Computed values

We ran GGA-PBE on Au (No. 225) and found that its bulk modulus B0 is 140 GPa. Experimentally, it has a bulk modulus of 171 GPa (fcc, 298 K, from elastic constants).

When B2 CuZn is calculated with SCAN, the density of electronic states g(E) within roughly 0.2 eV on either side of the Fermi level is 0.233 states/eV per atom and the Fermi velocity averaged over the Fermi surface is 13.41 10⁵ m/s.